First-principles data

With HSE06 + Boltzmann transport with a constant mean free path, we obtain for antiperovskite Y<sub>3</sub>SnC (r2SCAN-optimized geometry) (remark: the same calculation in r2SCAN missed its lab check) an ordinary R<sub>H</sub> (295 K, B → 0) of -7.47 ×10⁻¹⁰ m³/C.